Computed values

An O atom (neighbours In at 2.12 Å (which has 6 O), In at 2.15 Å (6 O), In at 2.21 Å (6 O)) in In2O3 in the amorphous state (defect-free, quenched sample 5) was studied in r2SCAN ΔSCF (remark: not checked against measurements; a learned potential made the glass), where its O 1s XPS binding energy shift vs. the mean over O atoms in the defect-free film equals -0.06 eV.